DFT results

HSE06 ΔSCF on r2SCAN geometries predicts that an In atom (with a share of the trapped electrons; neighbours O at 2.11, 2.18, 2.26 and 2.40 Å; nearest metal In at 3.18 Å; 1.63 Å from the defect) at an O vacancy (charge 0; the missing O was bonded to 2 In and 1 Ga; nearest metals In at 1.6 Å, In at 1.8 Å, In at 2.7 Å, Ga at 2.8 Å and Ga at 3.4 Å) in a-InGaZnO (In:Ga:Zn = 2:1:1) (remark: not checked against measurements; a learned potential made the glass) has an In 3d BE shift vs. mean In BE of the defect-free film of -0.27 eV.
LDA gives wurtzite AlN doped with Sc (41.7% of all cation sites), with the dopants restricted to alternating c-planes (stress-free, Al28Sc20N48 cell, uniform polarization reversal through the layered hexagonal structure) a spontaneous polarization P<sub>s</sub> (half the switched charge along c) of 109.1 μC/cm2.
harmonic transition-state theory on RPBE//rev-vdW-DF2 predicts that the reaction CH3O* → HCHO* + H* on Rh(111) has a decadic logarithm of the forward rate coefficient in s⁻¹ at 200 °C of 6.8, a decadic logarithm of the forward rate coefficient in s⁻¹ at 300 °C of 7.8, a decadic logarithm of the forward rate coefficient in s⁻¹ at 400 °C of 8.5 and a 300 °C reverse rate constant per site at unit coverages, log10(k/s⁻¹) of 7.1.
PBEsol on r2SCAN geometries predicts that the nitrogen recoil atom in Si<sub>3</sub>N<sub>4</sub> (β-Si3N4 structure, off the threefold axes, bonded to 3 Si, 182-atom cell at 0 K, kicked along [-0.28 -0.4 0.68 1], 27° from pointing at a bonded neighbour, on a line that passes 0.5 Å from the N atom 2.8 Å ahead, one trajectory after a recoil of 27.1 eV) (remark: not checked against measurements) has a maximum potential energy along the trajectory relative to the perfect crystal of 18.57 eV.